Calculations on the chain-breaking step C6* → CCCC* + C2* on the Co/Si-terminated CoSi(100) slab (chain-C6: a chain of bare carbon atoms) with harmonic transition-state theory on RPBE//rev-vdW-DF2 (remark: the barrier may be far too high, as the path may not begin at the reactant's lowest pose) yield a log10(k_1/s⁻¹), forward step, T = 200 °C of -2.9, a log10(k_1/s⁻¹), forward step, T = 300 °C of -0.3, a log10(k_1/s⁻¹), forward step, T = 400 °C of 1.6 and a lg(k_rev/s⁻¹) at 300 °C, site-normalised, unit coverages of 6.4.

With harmonic transition-state theory on RPBE//rev-vdW-DF2, we obtain for the reaction WCl2* + H* → WCl* + HCl* on W(110) (remark: only an estimate, as no saddle converged) a log10(k_f/s⁻¹) at 200 °C, per site at unit coverages of -10.5, a log10(k_f/s⁻¹) at 300 °C, per site at unit coverages of -5.9, a log10(k_f/s⁻¹) at 400 °C, per site at unit coverages of -2.6 and a lg(k_rev/s⁻¹) at 300 °C, site-normalised, unit coverages of 10.3.